Computed values

trigonal Pb3Sn3S4Se2 in P3m1 (-2% uniaxial strain parallel to [11-20]) was studied in r2SCAN+SOC (remark: doubtful: the cells may differ in a second way, such as a distortion that only some of them made, so their differences needn't come from the stated change), where its energy difference ΔE with respect to the unstrained lattice equals 1.000 meV per atom.

tetragonal YMn2SnSi in I4mm (+2% axial strain along [110] at fixed cross-section) was studied in PET-OMat-S (machine-learned potential), where its energy difference ΔE with respect to the unstrained lattice equals 4.077 meV per atom and its uniaxial stress (+ tensile, − compressive) equals 3.441 GPa.

tetragonal Co5Al4 in I4/mmm ((001)-plane biaxial strain: -3%) was studied in MEAM (force field), where its energy difference ΔE with respect to the unstrained lattice equals 18.10 meV per atom and its direction-averaged in-plane stress σ_ip (positive for tension) equals -7.966 GPa.

Within SevenNet-l3i5 (machine-learned potential), anti-CdCl2-type Y2C ((10-10)-plane biaxial strain: +1.5%) is found to have an energy difference ΔE with respect to the unstrained lattice of 3.934 meV per atom and a direction-averaged in-plane stress σ_ip (positive for tension) of 1.762 GPa.

D022 NbPd3 (under biaxial strain of +3% in the (110) plane, other dimensions fixed) was studied in PET-OMAD-S (machine-learned potential), where its energy difference ΔE with respect to the unstrained lattice equals 36.29 meV per atom and its direction-averaged in-plane stress σ_ip (positive for tension) equals 12.24 GPa.

In2S3 in R-3c (+1% uniaxial strain along [11-20], other dimensions held) was studied in PET-OMAD-S (machine-learned potential), where its energy difference ΔE with respect to the unstrained lattice equals 0.821 meV per atom and its uniaxial stress (+ tensile, − compressive) equals 1.188 GPa.

orthorhombic Mo3RuCN in Imm2 (+1% uniaxial strain parallel to [100]) was studied in MACE-MPA-0 (machine-learned potential), where its energy difference ΔE with respect to the unstrained lattice equals 1.052 meV per atom and its uniaxial stress (+ tensile, − compressive) equals 2.815 GPa.

orthorhombic ordered Cd0.5Hg0.5S in Pna21 ((001)-plane biaxial strain: -1.5%) was studied in PET-OMat-S (machine-learned potential), where its energy difference ΔE with respect to the unstrained lattice equals 3.242 meV per atom and its direction-averaged in-plane stress σ_ip (positive for tension) equals -1.310 GPa.